First-principles data

- bare NiAl(110), surface Ni atom (bonded to 6 Al and 4 Ni, and to W of the adsorbate; 0.1 Å below the adsorbate-free surface's top heavy atom) beside reacted W(CO)6 (split into C5O5W (on Al and Ni) and CO (on Ni)), coverage 1.08 per nm²: RPBE ΔSCF on r²SCAN+rVV10 geometries (remark: its lab check passed, but had no case like this; other products may be lower) Ni 2p3/2 XPS peak position on a Fermi-referenced binding-energy scale calibrated with one measured line 852.57 eV, XPS chemical shift of Ni 2p3/2 from the substrate component -0.30 eV
- bare NiSi(010), in the setting Pnma, whose b is the shortest axis, surface Ni atom (bonded to 4 Si, and to C of the adsorbate; 0.1 Å above the adsorbate-free surface's top heavy atom) beside reacted hexafluorobutadiene (split into C4F5 (on Ni and Si) and F (on Si)), coverage 0.89 per nm²: RPBE ΔSCF on r²SCAN+rVV10 geometries (remark: its lab check passed, but had no case like this; the thin slab distorts; the surface is metastable, as it has a lower form; its calibration, in a metal, may not carry over; other products may be lower) Ni 2p3/2 XPS peak position on a Fermi-referenced binding-energy scale calibrated with one measured line 853.22 eV